DFT results

Compound & System & Theory & Remark & Ground-state QTAIM charge of W [e] & W Bader charge (core-hole state, incl. hole charge) [e] \\
\hline
pristine tungsten (110) substrate & surface W atom (bonded to 10 W, and to I of the adsorbate; level with the adsorbate-free surface's top heavy atom; one of 4 alike) beside reacted SiH2I2 (split into SiH2 (on W) and 2 × I (on W)), at a coverage of 0.88/nm² & r2SCAN on r2SCAN+rVV10 geometries & other products may be lower & 0.06 & -0.52 \\